Computed values

Calculations on a Ta_Zr center in MgZrPtAg (F-43m) (1 in 8) with DFT-r2SCAN yield a lattice constant a of 6.584 Å, a mean distance from the doped site to its 8 nearest neighbours of 2.756 Å and a change in volume per atom of -0.759 %.
Calculations on the (111) surface of Cs2CeI6 (Fm-3m) (6.8 Å film) with HSEsol yield an ionization potential of 6.53 eV.
Calculations on a Si_Al center in SrTaIr2Al (I-4m2) (1 in 5) with MACE-MPA-0 (machine-learned potential) yield a substitution energy of -0.03 eV.
Calculations on the (010) surface of NiTi (Pnma) (8.1 Å film) with r²SCAN+rVV10 yield a surface energy of 2.66 J/m².